formula & space group & theory & incompressibility [GPa] \\
\hline
Cs$_3$FeI$_5$ & Cmmm, #65 & r²SCAN+U+rVV10 & 11 \\
YCoCdZn$_3$ & R3m, #160 & r2SCAN & 89 \\
Ti$_3$Ru$_3$OsSb$_2$ & R3m, #160 & r2SCAN & 204 \\
LiFeSe$_2$ & Cm, #8 & r²SCAN+rVV10 & 38 \\